Computed values

| Compound | Space group | Case | Functional | Remark | Magnetic moment per atom [μB/atom] | experimental value |
|---|---|---|---|---|---|---|
| Ba3NiO4F | I4/mcm, No. 140 | - | PBE+U | - | 0.00 | - |
| BaMnS3 | P63/mmc, No. 194 | spins alternating (0001) planes | r2SCAN meta-GGA | - | 0.00 | - |
| murdochite-type Ni6MnO8 | Fm-3m | - | DFT-LDA | not the ground state | 0.00 | - |
| Sr3NiIrO6 | R-3c, No. 167 | - | DFT (PBEsol) | - | 0.11 | - |
| TiTaO4 | Pnc2 | - | DFT (PBE) | - | 0.17 | - |
| L10 NiFe | P4/mmm | +1.6% uniaxial strain along [001] | DFT (PBEsol) | - | 1.57 | unstrained Fe0.5Ni0.5 (alloy, Fm-3m): saturation moment per atom = 1.56 μB (single crystal, 300 K, disordered, volume magnetization) |
| Ag2MnSn | Fm-3m, No. 225 | - | TPSS | - | 1.05 | - |
| KBa2Ni3O6 | Fmmm, No. 69 | - | PBE+U | - | 0.08 | - |
| Fe13Sn3 | Pm-3m | at 5 GPa | DFT (PBEsol) | - | 1.72 | - |
| V3Co2NiSi3 | P3m1, No. 156 | +1.6% uniaxial strain along [1-100] | DFT-LDA | - | 0.00 | - |
| CaMnBi2 | P4/nmm, No. 129 | +1.5% shear strain between [110] and [001] | r2SCAN meta-GGA | not the ground state | 1.09 | - |
| CrNbCN | R3m, No. 160 | - | SCAN | - | 0.50 | - |
| AgAl2NbCo8 | P3m1 | - | r2SCAN meta-GGA | - | 1.00 | - |
| ZnMn2Se4 | Fd-3m, No. 227 | +1.5% uniaxial strain along [001] | DFT (PBE) | - | 1.10 | - |
| Cr7AgO12 | Im-3 | - | r2SCAN meta-GGA | - | 0.95 | - |
| WNb2VO8 | Pmmm | - | DFT (PBEsol) | - | 0.19 | - |